Simulation summary

compound  symmetry  case  functional  remark  result
Sr2Ag2Ga(100)  C2/c  t_film = 10.0 Å  optB88-vdW  doubtful: it includes the strain energy of another functional's geometry  γ_surf 0.82 J/m^2
MgZr3  Pmmn  -  EAM (force field)  -  shear modulus (VRH average) 35.10 GPa; VRH-averaged elastic modulus E 95.19 GPa; Voigt-Reuss-Hill Poisson ratio ν_VRH 0.356; polycrystalline longitudinal elastic wave velocity v_l 5.338 km s⁻¹; polycrystalline shear wave velocity 2.526 km s⁻¹; Debye temperature derived from elastic moduli 299.8 K
Pb3CdSeTe3(010)  Cm  t_film = 11.0 Å  BEEF-vdW  -  E_vac − E_VBM 4.80 eV
Ta2WMoO11  R3m  -  rVV10  -  calculated largest spacing between adjacent energy levels near the Fermi level 2.706 eV; calculated gap between the highest occupied and lowest unoccupied levels 2.706 eV
In4HgSe3  Pmn2_1  V_In^{0} defect (site 1 of 3), calculated in a cell of 32 atoms  DFT (PBEsol)  -  mean radial shift ⟨Δr⟩ of the defect's first neighbours (negative if inward) 0.063 Å; largest host-atom relaxation distance 0.236 Å
La5YSb6  C2/m  (010) surface, 13.6 Å film  DFT (PBEsol)  -  average DOS within approximately ±0.2 eV of the Fermi level 0.289 states/eV per atom
BiInO3(001)  Pnma  t_film = 11.2 Å  vdW-DF3-opt2  doubtful: it includes the strain energy of another functional's geometry  γ_surf 0.99 J/m^2
Mg3Ir2PtIn3(10-10)  P-62m  t_film = 6.6 Å  vdW-DF-C09  doubtful  average DOS within approximately ±0.2 eV of the Fermi level 0.537 states/eV per atom